DFT results

Within HSE06 on r²SCAN geometries, an O atom (bonded to 3 In and 1 Zn at 2.13 to 2.19 Å) in amorphous ternary oxide containing indium and zinc in a mole ratio of 1 to 1 (defect-free, quenched sample 1) (remark: such values missed their lab check; a learned potential made the glass) is found to have a ¹⁷O C_Q of 3.13 MHz.
An O atom (bonded to 3 In and 1 Ga; 3.20 Å from the defect) at an O vacancy (charge +2; the missing O was bonded to 3 In and 1 Ga; nearest metals In at 2.4 Å, In at 2.4 Å, In at 2.7 Å, Ga at 3.0 Å and Ga at 3.5 Å) in amorphous ternary oxide containing indium and gallium in a mole ratio of 3 to 1 was studied in LAK on r²SCAN geometries (remark: such values missed their lab check; a learned potential made the glass; includes a lasting rearrangement of the glass), where its ¹⁷O C_Q equals -2.83 MHz.
Within DFT-r2SCAN, an O atom (bonded to 3 Ga at 1.86 Å) in amorphous phase of In-Ga-Zn-O with 1:3:2 cation stoichiometry (defect-free, quenched sample 1) (remark: such values missed their lab check; a learned potential made the glass) is found to have a ¹⁷O C_Q of 5.87 MHz and a ηQ of 0.09.
An O atom (bonded to 2 Ga and 1 Zn; 3.20 Å from the defect) at interstitial H (charge -1; as a hydroxyl; nearest metals Zn at 2.5 Å, Zn at 2.5 Å, Ga at 2.7 Å, In at 2.9 Å and Ga at 3.0 Å) in glassy InGaZnO₄ was studied in DFT-r2SCAN (remark: such values missed their lab check; a learned potential made the glass; it may ionize in a larger cell; metals trap two of the electrons, and in HSE06 such forms are almost never as stable as charge +1), where its ¹⁷O C_Q equals 5.04 MHz and its ηQ equals 0.36.
An O atom (bonded to 2 In and 1 Ga; 2.69 Å from the defect) at interstitial H (charge -1; as H on metal; nearest metals Ga at 1.5 Å, In at 1.9 Å, In at 3.1 Å, Ga at 3.2 Å and Ga at 3.2 Å) in amorphous ternary oxide containing indium and gallium in a mole ratio of 1 to 1 was studied in HSE06 on r²SCAN geometries (remark: such values missed their lab check; a learned potential made the glass; usually not the lowest form at this charge), where its ¹⁷O C_Q equals 5.62 MHz.
An O atom (bonded to 2 In, 1 Ga and 1 Zn; 2.86 Å from the defect) at an O vacancy (charge 0; the missing O was bonded to 1 Ga and 2 Zn; nearest metals Ga at 1.5 Å, Zn at 1.6 Å, Zn at 1.7 Å, Zn at 3.2 Å and Ga at 3.3 Å) in amorphous phase of In-Ga-Zn-O with 1:1:2 cation stoichiometry was studied in HSE06 on r²SCAN geometries (remark: such values missed their lab check; a learned potential made the glass), where its ¹⁷O C_Q equals 3.93 MHz.
Within HSE06 on r²SCAN geometries, an O atom (bonded to 3 Ga; 2.58 Å from the defect) at an O vacancy (charge 0; the missing O was bonded to 1 Ga and 2 Zn; nearest metals Ga at 1.5 Å, Zn at 1.6 Å, Zn at 2.0 Å, Ga at 3.1 Å and Zn at 3.6 Å) in amorphous Ga-Zn oxide (Ga:Zn = 1:2) (remark: such values missed their lab check; a learned potential made the glass) is found to have a ¹⁷O C_Q of 4.66 MHz.
Within DFT-r2SCAN, an O atom (bonded to 2 In and 2 Zn at 1.94 to 2.32 Å) in amorphous phase of In-Ga-Zn-O with 3:1:2 cation stoichiometry (defect-free, quenched sample 7) (remark: such values missed their lab check; a learned potential made the glass) is found to have a ¹⁷O C_Q of 2.72 MHz and a ηQ of 0.69.
An O atom (bonded to 1 In and 2 Zn; 3.94 Å from the defect) at an O vacancy (charge 0; the missing O was bonded to 2 In and 2 Zn; nearest metals In at 1.7 Å, In at 2.2 Å, Zn at 2.2 Å, Zn at 2.6 Å and In at 3.4 Å) in amorphous phase of In-Ga-Zn-O with 4:2:3 cation stoichiometry was studied in HSE06 on r²SCAN geometries (remark: such values missed their lab check; a learned potential made the glass), where its ¹⁷O C_Q equals 5.24 MHz.
Within HSE06 on r²SCAN geometries, an O atom (bonded to 4 In at 2.08 to 2.42 Å) in amorphous ternary oxide containing indium and gallium in a mole ratio of 2 to 1 (defect-free, quenched sample 1) (remark: such values missed their lab check; a learned potential made the glass) is found to have a ¹⁷O C_Q of 3.02 MHz.
An O atom (bonded to 3 In and 1 Zn; 3.89 Å from the defect) at an O vacancy holding two H (charge +2; as one H on metal and a hydroxyl; the missing O was bonded to 1 In and 3 Zn; nearest metals Zn at 1.8 Å, In at 2.0 Å, Zn at 2.4 Å, Zn at 2.4 Å and In at 3.6 Å) in amorphous phase of In-Ga-Zn-O with 5:1:6 cation stoichiometry was studied in LAK on r²SCAN geometries (remark: such values missed their lab check; a learned potential made the glass; includes a lasting rearrangement of the glass), where its ¹⁷O C_Q equals 2.51 MHz.
Within HSE06 on r²SCAN geometries, an O atom (bonded to 3 In and 1 Zn at 2.05 to 2.28 Å) in amorphous ternary oxide containing indium and zinc in a mole ratio of 2 to 1 (defect-free, quenched sample 1) (remark: such values missed their lab check; a learned potential made the glass) is found to have a ¹⁷O C_Q of -3.69 MHz.
An O atom (bonded to 1 Ga and 3 Zn; 2.64 Å from the defect) at interstitial H (charge -1; as a hydroxyl; nearest metals Zn at 2.4 Å, Zn at 2.4 Å, Zn at 2.6 Å, Zn at 2.7 Å and In at 2.7 Å) in amorphous phase of In-Ga-Zn-O with 1:3:6 cation stoichiometry was studied in LAK on r²SCAN geometries (remark: such values missed their lab check; a learned potential made the glass; it may ionize in a larger cell; metals trap two of the electrons, and in HSE06 such forms are almost never as stable as charge +1), where its ¹⁷O C_Q equals 1.96 MHz.
An O atom (bonded to 3 Ga; 2.43 Å from the defect) at an O vacancy holding one H (charge +1; as H on metal; the missing O was bonded to 4 Ga; nearest metals Ga at 1.8 Å, Ga at 2.1 Å, Ga at 2.2 Å, Ga at 2.3 Å and Ga at 3.4 Å) in glassy Ga₂O₃ was studied in HSE06 on r²SCAN geometries (remark: such values missed their lab check; a learned potential made the glass; the sign means little, as η is near 1), where its ¹⁷O C_Q equals -4.99 MHz.
Within DFT-r2SCAN, an O atom (bonded to 4 In; 3.62 Å from the defect) at an O vacancy (charge 0; the missing O was bonded to 4 In; nearest metals In at 1.6 Å, In at 2.0 Å, In at 2.2 Å, In at 2.6 Å and Ga at 3.7 Å) in amorphous phase of In-Ga-Zn-O with 4:1:1 cation stoichiometry (remark: such values missed their lab check; a learned potential made the glass; it may ionize in a larger cell; the sign means little, as η is near 1) is found to have a ¹⁷O C_Q of -0.93 MHz and a ηQ of 0.98.
Within LAK on r²SCAN geometries, an O atom (bonded to 4 In at 2.07 to 2.31 Å) in glassy In₂O₃ (defect-free, quenched sample 2) (remark: such values missed their lab check; a learned potential made the glass) is found to have a ¹⁷O C_Q of -2.59 MHz.